First-principles data

BEEF-vdW run on RhV3Ta2 (P6_3/mmc, no. 194) finished: near-Fermi-level density of states (DOS, window half-width ≈ 0.4 eV) = 0.999 states/eV per atom
DFT-r2SCAN run on InAgNi4 (F-43m, no. 216) (remark: not the ground state; doubtful) finished: near-Fermi-level density of states (DOS, window half-width ≈ 0.4 eV) = 0.983 states/eV per atom
GAM run on cubic Laves phase Co2Ti finished: near-Fermi-level density of states (DOS, window half-width ≈ 0.4 eV) = 1.547 states/eV per atom
r2SCAN+SOC run on Ta3Ag2 (Fmmm) finished: near-Fermi-level density of states (DOS, window half-width ≈ 0.4 eV) = 0.583 states/eV per atom
DFT-PBEsol run on NbMo6 (R-3), neutral O interstitial, 35-atom cell finished: near-Fermi-level density of states (DOS, window half-width ≈ 0.4 eV) = 0.603 states/eV per atom
DFT-PBEsol run on Pd3Ba2As3 (Immm, no. 71), point defect Ca_Ba (next to 8 As and 6 Pd), 1-in-8 replacement finished: near-Fermi-level density of states (DOS, window half-width ≈ 0.4 eV) = 0.380 states/eV per atom
MVS run on La4GeP2Se (P2/m, no. 10), point defect O_i^×, periodic cell with 32 atoms finished: near-Fermi-level density of states (DOS, window half-width ≈ 0.4 eV) = 0.223 states/eV per atom
DFT (LDA) run on AlLa2Si (Pmc2_1, no. 26), point defect Pb_Si, 1-in-8 replacement finished: near-Fermi-level density of states (DOS, window half-width ≈ 0.4 eV) = 0.910 states/eV per atom
DFT-r2SCAN run on In3Te4 (R-3m, no. 166), point defect Cr_In (site 1 of 2), 1-in-12 replacement finished: near-Fermi-level density of states (DOS, window half-width ≈ 0.4 eV) = 0.257 states/eV per atom, spin polarization near the Fermi level = 15.11 %, net μ_spin per cell = 4.113 Bohr magnetons, highest spin moment of any atom = 3.731 Bohr magnetons
mBEEF run on Ir5Cr (Amm2, no. 38), point defect V_Ir^× (site 2 of 5), periodic cell with 36 atoms finished: near-Fermi-level density of states (DOS, window half-width ≈ 0.4 eV) = 0.921 states/eV per atom
r2SCAN-L run on AuPd7 (Fm-3m, no. 225), point defect Co_Pd (next to 2 Au and 10 Pd), 14.3% Co-doped finished: near-Fermi-level density of states (DOS, window half-width ≈ 0.4 eV) = 1.088 states/eV per atom, highest spin moment of any atom = 2.249 Bohr magnetons
DFT-HSE06 run on AlV6Ge (Pm-3, no. 200), point defect As_Ge, 1-in-4 replacement finished: near-Fermi-level density of states (DOS, window half-width ≈ 0.4 eV) = 0.631 states/eV per atom, spin polarization near the Fermi level = -34.19 %, net μ_spin per cell = 11.01 Bohr magnetons, highest spin moment of any atom = 0.920 Bohr magnetons
DFT-HSE06 run on D0c AlPt3, point defect Ta_Pt (site 1 of 2), 1-in-24 replacement finished: near-Fermi-level density of states (DOS, window half-width ≈ 0.4 eV) = 0.343 states/eV per atom
DFT-r2SCAN run on Al3NiIr2Y3 (P31m, no. 157), point defect V_Y^×, periodic cell with 27 atoms finished: near-Fermi-level density of states (DOS, window half-width ≈ 0.4 eV) = 0.569 states/eV per atom
r2SCAN+rVV10+SOC run on MoTiW2Te8 (P-6m2, no. 187) finished: near-Fermi-level density of states (DOS, window half-width ≈ 0.4 eV) = 0.222 states/eV per atom
vdW-DF-C09 run on TiSn2S4TeSe (Cm, no. 8) finished: near-Fermi-level density of states (DOS, window half-width ≈ 0.4 eV) = 0.230 states/eV per atom
DFT-PBEsol run on Y8SbB18 (C2/c, no. 15), distant pair finished: near-Fermi-level density of states (DOS, window half-width ≈ 0.4 eV) = 0.279 states/eV per atom
DFT-PBEsol run on NiRuGe4 (I4/mcm, no. 140), point defect Ga_Ge, 3.12% Ga-doped finished: near-Fermi-level density of states (DOS, window half-width ≈ 0.4 eV) = 0.408 states/eV per atom
DFT (LDA) run on Sr2HfIrO6 (C2/m), neutral Sr interstitial, 30-atom cell finished: near-Fermi-level density of states (DOS, window half-width ≈ 0.4 eV) = 0.329 states/eV per atom, net μ_spin per cell = 0.005 Bohr magnetons, highest spin moment of any atom = 0.002 Bohr magnetons
optB88-vdW run on Ni2PtCoSi5 (P3m1, no. 156) finished: near-Fermi-level density of states (DOS, window half-width ≈ 0.4 eV) = 0.380 states/eV per atom
AM05 run on A15 Mo3Al (Pm-3n), Fe substituting for Mo, 16.7% Fe finished: near-Fermi-level density of states (DOS, window half-width ≈ 0.4 eV) = 0.648 states/eV per atom
DFT-PBEsol run on TiV2Ru (F-43m), neutral V-on-Ru antisite, 32-atom cell finished: near-Fermi-level density of states (DOS, window half-width ≈ 0.4 eV) = 1.202 states/eV per atom
DFT-r2SCAN run on Hf3ZrS7Te (Pm), neutral H interstitial, 24-atom cell finished: near-Fermi-level density of states (DOS, window half-width ≈ 0.4 eV) = 0.226 states/eV per atom
DFT-r2SCAN run on Sc3GeS2 (P-3m1, no. 164), point defect Ta_Sc (next to 6 S), 8.33% Ta-doped finished: near-Fermi-level density of states (DOS, window half-width ≈ 0.4 eV) = 0.386 states/eV per atom